Simulation summary

At the r2SCAN ΔSCF on r2SCAN+rVV10 geometries level, a surface Zn atom (bonded to 4 O; 1.1 Å below the adsorbate-free surface's top heavy atom) beside the adsorbed product of the step AlMe2* → AlMe* + Me* (earlier: AlMe3 monomer dissociates at its bond to Me) on clean wurtzite ZnO(10-10) (surface concentration Γ = 0.75 nm⁻²) (remark: its lab check passed, but had no case like this; the product may have lower forms) shows a Zn 2p3/2 chemical shift referenced to the substrate's own Zn 2p3/2 line of 0.39 eV, an initial-state contribution to the Zn 2p3/2 core-level shift relative to the substrate peak of 0.47 eV and a core-hole screening contribution to the Zn 2p3/2 BE shift relative to the substrate signal of -0.08 eV.